1. α-cristobalite SiO2(101) with 4.9 single silanols per nm², band of the Si-O stretch of OH bonded to Si (mixed with the bend of OH bonded to Si; motion of the slab's own bonds; 5 modes per cell) at the reacting site before the step Y-O-H* + HfCl4 → Y-O-HfCl3* + HCl (earlier: YCp3 binds at O-H and loses Cp as CpH, then H2O replaces the grafted group's Cp with OH, releasing CpH (twice)), 1.6 nm² cell: DFT (PBEsol) (remark: not checked against measurements; one OH had gained or lost an atom beforehand, which the equation doesn't show; rough, from few k-points) IR band intensity per simulation cell (sum over both field directions parallel to the surface) 740 km/mol